Relaxed structures from a DFT study of Mn on In's site at the In core of the Lomer edge dislocation in InP (F-43m)

They can include metastable forms and reference structures, such as a clean host or a free molecule. Learned potentials proposed many of the starting structures, and made any amorphous part.

The defect in the dipole's cell (In279MnP280, net moment 4 μB), relaxed in r2SCAN:
560
Lattice="20.6708 -20.9767 -2.0937 20.6722 20.9767 2.0832 0 0 16.707" pbc="T T T"
In 20.723 -18.817 -0.043
P 22.865 -17.272 -0.008
P 18.753 -17.24 -0.014
In 21.263 -12.783 -0.008
In 25.397 -12.81 -0.009
In 17.212 -12.66 -0.006
In 13.133 -12.455 -0.004
P 23.347 -11.267 -0.007
P 27.553 -11.347 -0.008
P 19.283 -11.207 -0.005
P 11.022 -11.101 -0.004
P 15.236 -11.108 -0.005
In 8.94 -6.933 -0.003
In 13.094 -6.935 -0.004
In 17.187 -6.835 -0.005
In 21.199 -6.744 -0.006
In 25.356 -6.737 -0.007
In 29.585 -6.649 -0.008
In 33.812 -6.646 -0.009
P 11.018 -5.555 -0.003
P 6.933 -5.435 -0.003
P 15.102 -5.435 -0.004
P 19.12 -5.228 -0.005
P 23.233 -5.226 -0.006
P 27.413 -5.175 -0.007
P 35.976 -5.173 -0.009
P 31.695 -5.059 -0.008
In 9.557 -1.336 -0.003
In 12.46 -1.339 -0.003
Mn 1.625 -0.758 -0.002
In 5.685 -0.807 -0.002
In 16.308 -0.839 -0.005
In 20.467 -0.767 -0.006
In 24.681 -0.735 -0.007
In 38.758 -0.73 -0.01
In 28.969 -0.647 -0.008
In 34.439 -0.647 -0.009
P 20.229 -20.215 2.079
In 19.012 -15.766 2.071
In 23.124 -15.798 2.074
P 21.112 -14.258 2.08
P 25.281 -14.318 2.079
P 17.127 -14.097 2.08
In 19.295 -9.76 2.082
In 23.363 -9.765 2.081
In 27.548 -9.797 2.081
In 11.019 -9.7 2.086
In 15.221 -9.706 2.083
P 8.918 -8.333 2.087
P 13.123 -8.335 2.085
P 17.269 -8.256 2.083
P 25.449 -8.257 2.081
P 21.311 -8.222 2.082
P 29.621 -8.204 2.08
In 11.011 -4.186 2.105
In 7.031 -4.016 2.081
In 14.987 -4.019 2.082
In 18.892 -3.766 2.083
In 23.012 -3.74 2.082
In 27.262 -3.662 2.081
In 36.142 -3.657 2.078
In 31.702 -3.507 2.079
P 9.085 -2.605 2.126
P 12.939 -2.605 2.129
P 5.249 -2.266 2.08
P 16.779 -2.272 2.083
P 20.873 -2.22 2.083
P 25.042 -2.208 2.082
P 38.352 -2.21 2.073
P 29.364 -2.116 2.081
P 34.03 -2.117 2.078
In 8.517 2.016 2.094
In 13.518 2.015 2.093
In 4.223 2.169 2.055
In 17.825 2.186 2.087
In 22.009 2.213 2.083
In 26.103 2.25 2.082
In 37.296 2.241 2.072
In 29.92 2.758 2.079
In 33.475 2.754 2.079
P 11.023 3.222 2.089
P 6.473 3.611 2.084
P 15.572 3.606 2.081
P 19.85 3.716 2.083
P 23.984 3.765 2.082
P 27.811 4.069 2.08
P 35.585 4.062 2.078
P 31.698 4.469 2.08
In 8.946 8.016 2.087
In 13.101 8.018 2.086
In 17.319 8.176 2.083
In 21.452 8.204 2.082
In 25.504 8.328 2.081
In 29.582 8.525 2.08
P 11.023 9.612 2.086
P 15.163 9.632 2.084
P 19.368 9.715 2.083
P 23.432 9.775 2.082
P 27.481 9.874 2.081
In 21.509 14.25 2.083
In 25.511 14.153 2.081
In 17.373 14.254 2.084
P 19.481 15.769 2.083
P 23.586 15.762 2.082
In 1.55 -0.8 4.132
P 21.81 18.828 4.074
In 20.703 -18.776 4.164
P 22.855 -17.262 4.169
P 18.73 -17.217 4.17
In 21.262 -12.783 4.168
In 25.396 -12.809 4.167
In 17.213 -12.661 4.168
In 13.133 -12.455 4.172
P 23.345 -11.267 4.169
P 27.552 -11.347 4.169
P 19.282 -11.207 4.17
P 11.022 -11.102 4.174
P 15.236 -11.109 4.171
In 8.934 -6.933 4.179
In 13.099 -6.937 4.178
In 17.186 -6.835 4.171
In 21.199 -6.745 4.171
In 25.356 -6.737 4.169
In 29.584 -6.649 4.168
In 33.809 -6.647 4.167
P 11.018 -5.569 4.195
P 6.93 -5.432 4.172
P 15.103 -5.435 4.172
P 19.121 -5.229 4.171
P 23.233 -5.226 4.17
P 27.413 -5.175 4.169
P 35.974 -5.173 4.166
P 31.694 -5.059 4.168
In 9.642 -1.212 4.202
In 12.381 -1.21 4.204
In 5.7 -0.839 4.174
In 16.317 -0.843 4.178
In 20.473 -0.766 4.173
In 24.684 -0.736 4.17
In 38.707 -0.74 4.159
In 28.969 -0.648 4.169
In 34.427 -0.648 4.166
P 7.926 0.62 4.175
P 14.104 0.62 4.175
P 3.735 0.741 4.161
P 18.287 0.738 4.172
P 22.481 0.767 4.171
P 26.698 0.827 4.17
P 36.69 0.825 4.164
P 30.577 1.376 4.168
P 32.81 1.373 4.168
In 11.022 4.817 4.181
In 6.657 5.102 4.173
In 15.386 5.104 4.171
In 19.59 5.194 4.171
In 23.711 5.232 4.17
In 27.696 5.505 4.168
In 35.695 5.498 4.165
In 31.695 5.823 4.168
P 8.921 6.449 4.176
P 13.124 6.449 4.174
P 17.432 6.663 4.17
P 21.603 6.726 4.17
P 25.597 6.893 4.169
P 29.589 7.133 4.169
P 33.803 7.13 4.167
In 11.025 11.175 4.174
In 15.171 11.186 4.172
In 19.353 11.221 4.171
In 23.415 11.226 4.169
In 27.489 11.279 4.169
P 17.266 12.725 4.17
P 25.442 12.726 4.167
P 13.096 12.774 4.173
P 21.401 12.762 4.169
In 19.741 17.262 4.175
In 23.768 17.262 4.154
In 25.512 14.157 6.25
P 23.582 15.768 6.242
P 20.226 -20.211 6.259
In 19.004 -15.754 6.259
In 23.121 -15.792 6.259
P 21.109 -14.254 6.259
P 25.277 -14.314 6.258
P 17.12 -14.089 6.26
In 19.295 -9.761 6.259
In 23.363 -9.766 6.258
In 27.548 -9.797 6.257
In 11.019 -9.698 6.263
In 15.224 -9.71 6.262
P 8.915 -8.335 6.267
P 13.127 -8.339 6.266
P 17.269 -8.257 6.259
P 25.449 -8.257 6.258
P 21.312 -8.223 6.259
P 29.62 -8.204 6.257
In 11.017 -4.137 6.268
In 7.048 -4.015 6.263
In 14.981 -4.017 6.263
In 18.897 -3.767 6.261
In 23.015 -3.741 6.259
In 27.263 -3.662 6.257
In 36.13 -3.662 6.255
In 31.699 -3.508 6.256
P 9.069 -2.588 6.269
P 12.966 -2.586 6.269
P 5.245 -2.279 6.262
P 16.786 -2.28 6.262
P 20.878 -2.222 6.26
P 25.044 -2.208 6.258
P 38.34 -2.208 6.253
P 29.364 -2.116 6.257
P 34.025 -2.116 6.255
In 8.495 2.012 6.265
In 13.532 2.017 6.265
In 4.201 2.171 6.253
In 17.83 2.184 6.261
In 22.01 2.213 6.259
In 26.103 2.25 6.258
In 37.286 2.244 6.252
In 29.917 2.758 6.256
In 33.47 2.756 6.256
P 11.019 3.212 6.263
P 6.452 3.611 6.262
P 15.582 3.612 6.261
P 19.853 3.717 6.26
P 23.985 3.765 6.259
P 27.809 4.07 6.257
P 35.578 4.067 6.256
P 31.694 4.471 6.257
In 8.944 8.014 6.264
In 13.101 8.017 6.262
In 17.318 8.175 6.259
In 21.452 8.204 6.259
In 25.504 8.328 6.257
In 29.582 8.526 6.257
P 11.022 9.611 6.262
P 15.162 9.632 6.26
P 19.367 9.714 6.259
P 23.432 9.776 6.257
P 27.481 9.875 6.257
In 17.364 14.246 6.259
In 21.512 14.244 6.258
P 19.477 15.756 6.254
P 22.855 -17.262 8.348
P 18.73 -17.217 8.349
In 21.262 -12.782 8.349
In 25.396 -12.809 8.348
P 23.346 -11.266 8.348
P 27.552 -11.347 8.346
P 19.282 -11.206 8.349
In 13.095 -6.927 8.349
In 17.188 -6.837 8.349
In 21.201 -6.745 8.347
In 25.357 -6.737 8.346
In 29.584 -6.65 8.345
In 33.807 -6.649 8.344
P 15.109 -5.438 8.349
P 19.124 -5.231 8.348
P 23.235 -5.227 8.347
P 27.414 -5.175 8.346
P 35.972 -5.175 8.344
P 31.694 -5.059 8.345
In 16.316 -0.844 8.349
In 20.474 -0.767 8.348
In 24.685 -0.736 8.347
In 38.702 -0.74 8.343
In 28.968 -0.648 8.346
In 34.423 -0.649 8.344
P 14.104 0.618 8.35
P 18.288 0.737 8.348
P 22.482 0.767 8.347
P 26.698 0.827 8.347
P 36.687 0.826 8.343
P 30.576 1.376 8.345
P 32.81 1.374 8.345
In 15.388 5.108 8.349
In 19.591 5.194 8.348
In 23.711 5.232 8.347
In 27.695 5.505 8.346
In 35.692 5.5 8.344
In 31.693 5.825 8.345
P 13.123 6.448 8.35
P 17.434 6.665 8.349
P 21.604 6.727 8.348
P 25.596 6.894 8.346
P 29.587 7.135 8.346
P 33.8 7.132 8.345
In 15.169 11.183 8.349
In 19.351 11.218 8.348
In 23.417 11.224 8.346
In 27.485 11.279 8.346
P 17.264 12.722 8.348
P 25.44 12.73 8.34
P 13.095 12.773 8.349
P 21.4 12.759 8.345
In 19.701 17.235 8.345
In 23.804 17.212 8.344
P 21.828 18.759 8.341
In 20.702 -18.776 8.354
In 17.214 -12.663 8.353
In 13.132 -12.455 8.351
P 11.022 -11.102 8.351
P 15.238 -11.112 8.351
In 8.941 -6.923 8.351
P 11.02 -5.55 8.35
P 6.928 -5.436 8.351
In 9.645 -1.222 8.351
In 12.384 -1.22 8.351
In 1.56 -0.773 8.352
In 5.709 -0.847 8.351
P 7.928 0.616 8.351
P 3.744 0.738 8.352
In 11.02 4.811 8.35
In 6.649 5.101 8.351
P 8.917 6.445 8.351
In 11.024 11.174 8.35
P 20.23 -20.215 10.439
In 19.012 -15.766 10.448
In 23.124 -15.797 10.443
P 21.112 -14.257 10.438
P 25.281 -14.317 10.436
P 17.127 -14.097 10.442
In 19.296 -9.76 10.438
In 23.363 -9.765 10.436
In 27.548 -9.797 10.434
In 11.019 -9.698 10.438
In 15.223 -9.706 10.437
P 8.915 -8.334 10.435
P 13.125 -8.337 10.434
P 17.27 -8.256 10.438
P 25.449 -8.257 10.435
P 21.312 -8.222 10.436
P 29.62 -8.204 10.434
In 11.017 -4.136 10.432
In 7.048 -4.015 10.439
In 14.981 -4.018 10.436
In 18.897 -3.767 10.435
In 23.015 -3.741 10.435
In 27.263 -3.662 10.434
In 36.13 -3.662 10.433
In 31.699 -3.508 10.434
P 9.068 -2.588 10.433
P 12.966 -2.586 10.432
P 5.245 -2.279 10.441
P 16.787 -2.28 10.436
P 20.879 -2.222 10.436
P 25.044 -2.208 10.435
P 38.34 -2.208 10.433
P 29.364 -2.116 10.434
P 34.025 -2.116 10.433
In 8.495 2.013 10.437
In 13.532 2.017 10.434
In 17.83 2.184 10.435
In 22.01 2.214 10.435
In 26.103 2.25 10.435
In 37.286 2.244 10.434
In 29.917 2.758 10.434
In 33.47 2.756 10.434
P 11.02 3.213 10.438
P 6.452 3.611 10.441
P 15.582 3.612 10.437
P 19.853 3.718 10.436
P 23.985 3.766 10.436
P 27.809 4.07 10.434
P 35.578 4.067 10.433
P 31.694 4.471 10.434
In 8.944 8.014 10.437
In 13.101 8.016 10.437
In 17.318 8.175 10.438
In 21.452 8.205 10.436
In 25.503 8.327 10.435
In 29.58 8.528 10.434
P 11.022 9.611 10.438
P 15.162 9.631 10.438
P 19.367 9.715 10.438
P 23.432 9.777 10.435
P 27.477 9.876 10.435
In 25.519 14.144 10.435
In 17.36 14.241 10.437
In 21.51 14.236 10.436
P 23.586 15.749 10.435
P 19.476 15.752 10.436
In 4.201 2.171 10.451
P 22.864 -17.273 12.525
P 18.753 -17.24 12.533
In 21.263 -12.783 12.526
In 25.397 -12.81 12.525
In 17.212 -12.659 12.527
In 13.133 -12.454 12.527
P 23.347 -11.267 12.524
P 27.553 -11.347 12.523
P 19.283 -11.207 12.526
P 11.022 -11.101 12.526
P 15.236 -11.108 12.526
In 8.934 -6.933 12.523
In 13.098 -6.935 12.522
In 17.187 -6.835 12.527
In 21.199 -6.744 12.525
In 25.356 -6.737 12.523
In 29.584 -6.649 12.523
In 33.809 -6.647 12.522
P 11.018 -5.567 12.506
P 6.93 -5.432 12.53
P 15.104 -5.435 12.527
P 19.122 -5.229 12.525
P 23.234 -5.226 12.524
P 27.413 -5.175 12.523
P 35.974 -5.173 12.523
P 31.694 -5.059 12.522
In 9.643 -1.212 12.5
In 12.381 -1.21 12.498
In 5.701 -0.839 12.529
In 16.317 -0.843 12.52
In 20.474 -0.766 12.523
In 24.684 -0.736 12.523
In 38.707 -0.74 12.527
In 28.969 -0.648 12.523
In 34.427 -0.648 12.523
P 7.927 0.621 12.527
P 14.104 0.62 12.523
P 3.735 0.741 12.543
P 18.287 0.738 12.524
P 22.481 0.767 12.524
P 26.698 0.827 12.524
P 36.69 0.825 12.522
P 30.577 1.376 12.522
P 32.81 1.373 12.522
In 11.022 4.817 12.52
In 6.657 5.102 12.53
In 15.386 5.104 12.527
In 19.59 5.194 12.525
In 23.711 5.232 12.524
In 27.696 5.505 12.523
In 35.695 5.498 12.523
In 31.695 5.824 12.522
P 8.921 6.449 12.526
P 13.124 6.449 12.526
P 17.432 6.663 12.527
P 21.604 6.727 12.525
P 25.596 6.893 12.524
P 29.589 7.134 12.522
P 33.803 7.13 12.522
In 11.024 11.174 12.526
In 15.169 11.183 12.526
In 19.352 11.219 12.526
In 23.417 11.225 12.525
In 27.485 11.28 12.524
P 17.264 12.722 12.527
P 25.44 12.73 12.53
P 13.095 12.773 12.527
P 21.401 12.759 12.527
In 19.701 17.235 12.527
In 23.804 17.212 12.527
P 21.828 18.759 12.53
In 20.723 -18.818 12.562
In 1.551 -0.8 12.573
P 20.337 -20.319 14.613
In 19.009 -15.762 14.613
In 23.124 -15.8 14.612
P 21.113 -14.258 14.613
P 25.281 -14.318 14.612
P 17.125 -14.094 14.614
In 19.296 -9.76 14.614
In 23.363 -9.765 14.612
In 27.549 -9.797 14.611
In 11.02 -9.7 14.615
In 15.222 -9.705 14.615
P 8.918 -8.333 14.614
P 13.123 -8.334 14.614
P 17.269 -8.256 14.615
P 25.449 -8.257 14.612
P 21.312 -8.222 14.613
P 29.621 -8.204 14.611
In 11.011 -4.184 14.596
In 7.031 -4.017 14.621
In 14.988 -4.02 14.617
In 18.893 -3.766 14.613
In 23.012 -3.74 14.612
In 27.262 -3.662 14.611
In 36.142 -3.657 14.611
In 31.702 -3.507 14.611
P 9.084 -2.604 14.576
P 12.941 -2.605 14.573
P 5.25 -2.266 14.622
P 16.779 -2.272 14.614
P 20.873 -2.22 14.613
P 25.042 -2.207 14.612
P 38.352 -2.21 14.614
P 29.364 -2.116 14.611
P 34.03 -2.117 14.611
In 8.517 2.016 14.608
In 13.518 2.015 14.606
In 4.224 2.169 14.648
In 17.825 2.186 14.609
In 22.009 2.213 14.612
In 26.103 2.25 14.612
In 37.296 2.241 14.615
In 29.92 2.758 14.611
In 33.475 2.754 14.611
P 11.023 3.222 14.611
P 6.473 3.612 14.619
P 15.572 3.606 14.617
P 19.85 3.717 14.613
P 23.984 3.765 14.613
P 27.811 4.069 14.611
P 35.585 4.062 14.611
P 31.698 4.469 14.61
In 8.946 8.016 14.615
In 13.101 8.018 14.614
In 17.318 8.175 14.614
In 21.452 8.204 14.613
In 25.504 8.328 14.612
In 29.582 8.526 14.611
P 11.023 9.612 14.615
P 15.162 9.632 14.615
P 19.368 9.714 14.615
P 23.432 9.776 14.613
P 27.481 9.875 14.612
In 17.364 14.246 14.616
In 21.512 14.245 14.614
In 25.512 14.157 14.62
P 19.477 15.756 14.619
P 23.582 15.768 14.629
P 7.979 0.612 16.705
P 14.054 0.606 16.703
P 3.696 0.738 16.705
P 18.276 0.742 16.702
P 22.475 0.767 16.701
P 26.696 0.827 16.7
P 36.712 0.812 16.697
P 30.58 1.375 16.699
P 32.815 1.371 16.698
In 11.023 4.817 16.704
In 6.662 5.105 16.705
In 15.386 5.107 16.703
In 19.589 5.193 16.702
In 23.711 5.232 16.701
In 27.696 5.505 16.699
In 35.695 5.498 16.698
In 31.696 5.823 16.698
P 8.924 6.452 16.704
P 13.125 6.45 16.704
P 17.432 6.663 16.703
P 21.603 6.726 16.701
P 25.597 6.893 16.7
P 29.59 7.133 16.699
P 33.802 7.13 16.698
In 11.025 11.175 16.704
In 15.171 11.186 16.704
In 19.353 11.222 16.702
In 23.415 11.226 16.701
In 27.489 11.279 16.7
P 17.266 12.725 16.705
P 25.442 12.726 16.702
P 13.096 12.774 16.704
P 21.401 12.762 16.703
In 19.741 17.262 16.698
In 23.769 17.262 16.716
P 21.811 18.828 16.797
